First-principles data

formula	system	method	remark	result
single sulfur atom on a suspended graphene membrane with one six-membered ring removed and the 6 pore-rim atoms replaced by nitrogen	-	r2SCAN+rVV10	not checked against measurements; roughly relaxed, and needn't be a minimum or a saddle	energy relative to the free atom (held at the neck of the widest channel) -0.50 eV
a-InGaZnO4	Ga atom (bonded to 4 O; 3.67 Å from the defect) at an O vacancy (charge 0; the missing O was bonded to 1 Ga and 3 Zn; nearest metals Zn at 1.7 Å, Zn at 1.8 Å, Ga at 1.8 Å, Zn at 2.6 Å and In at 3.4 Å)	LAK on r2SCAN geometries	such values missed their lab check; a learned potential made the glass	⁷¹Ga quadrupole coupling constant (C_Q) 11.5 MHz
bare Ru(0001) surface	RuO4 adsorbed on a full inhibitor layer of methanesulfonic acid (bound by MeSO3H → CH3SO3* + ½ H2; 5.7 per nm²), 1.57 nm² cell, gas at 10 Pa	transition-state theory on rev-vdW-DF2//r2SCAN+rVV10	not checked against measurements; each molecule is taken to wait as the bound ion; the adsorbed precursor is ionized, so this holds only at about one per cell; with estimated vibrations	log10 θeq of the intact molecule at 250 °C, neglecting reactions 0.0
gas-phase reaction SnEtCl3 → SnCl3 + Et	-	CCSD(T)//PBE0-D3(BJ)	-	BDE_298 278.6 kJ/mol
clean TiN(100)	reaction RuO4 → RuO3* + O* at a full inhibitor layer of HCOOH (bound by HCOOH → CHO2* + ½ H2; 5.6 per nm²), 1.78 nm² cell, gas at 10 Pa	transition-state theory on r2SCAN+rVV10	not checked against measurements; its electronic state is in doubt; the adsorbed precursor is ionized, so this holds only at about one per cell; with estimated vibrations	log10 of the frequency factor for reaction of the adsorbed molecule in s⁻¹ at 250 °C 10.8; log10 of the surface reaction rate constant relative to the adsorbed state, k in s⁻¹, T = 250 °C 4.8
bare Mo(110) surface	reaction [C4H10N]* + MoO2Cl2 → Cl* + [C4H10N]MoO2Cl* at a full inhibitor layer of butylamine (bound by BuNH2 → C4H10N* + ½ H2; 5.9 per nm²), 1.54 nm² cell, gas at 10 Pa	transition-state theory on rev-vdW-DF2//r2SCAN+rVV10	not checked against measurements; from a constrained structure, not a true saddle; the adsorbed precursor is ionized, so this holds only at about one per cell; the top may be a constrained point on the way into the layer; with estimated vibrations	log10 of the surface reaction rate constant relative to the adsorbed state, k in s⁻¹, T = 400 °C -8.4
4H-silicon carbide	oxygen substitutional on carbon next to an oxygen substitutional on carbon, in its lowest form at each charge	r²SCAN	not checked against measurements	ε(2+/0) − Ev 1.93 eV; dε(+2/0)/dP, referenced to the VBM 6 meV/GPa; d[EC − ε(+2/0)]/dP -3 meV/GPa
reaction HCl* + O* → OH* + Cl* on Mo/Si-terminated tetragonal MoSi2(110)	-	harmonic transition-state theory on RPBE//rev-vdW-DF2	the saddle has no imaginary mode on a rigid slab	lg(kf/s⁻¹) at 200 °C, site-normalised, unit coverages 9.3; lg(kf/s⁻¹) at 300 °C, site-normalised, unit coverages 9.7; lg(kf/s⁻¹) at 400 °C, site-normalised, unit coverages 10.1; log10 of the reverse reaction rate per site in s⁻¹ at unit coverages and 300 °C 4.1